Calculated properties

InGa2NAs2 (P3m1)
functional: WC
average DOS within approximately ±0.2 eV of the Fermi level: 0.139 states/eV per atom

GeSi2N4 (Pm), +1.5% uniaxial strain along [010]
functional: PET-OMAD-S (machine-learned potential)
elastic strain energy: 3.179 meV per atom
tension-positive uniaxial stress: 6.088 GPa

macedonite (lead titanate)
functional: r²SCAN
static dielectric constant ε_0: 40
measured: static permittivity = 190 (ceramic, bulk)

Al3PAsSb (P3m1)
functional: GGA-PBE
elastic constant C13: 31.96 GPa
elastic constant C33: 130.7 GPa
elastic constant C44: 32.30 GPa

Mg3Zn5SSe7 (Pm), +3% biaxial strain in the (010) plane
functional: PET-OMat-S (machine-learned potential)
elastic strain energy: 13.13 meV per atom
average in-plane stress (tensile positive): 2.820 GPa

HfTiNbN3 (P3m1)
functional: PET-OMAD-S (machine-learned potential)
remark: without LO-TO splitting
highest optical phonon frequency at Γ: 568 cm^-1

AgCr3O2F6 (P21/c)
functional: r²SCAN
highest spin magnetic moment among all atomic sites: 2.880 μB

ZnCd2S2Se (P3m1)
functional: GGA-PBEsol
elastic constant C33: 106.6 GPa
elastic constant C44: 17.53 GPa
ν_H: 0.353
polycrystalline P-wave velocity: 4.242 km/s
polycrystalline transverse sound velocity: 2.021 km/s
θ_D from elastic constants: 235.2 K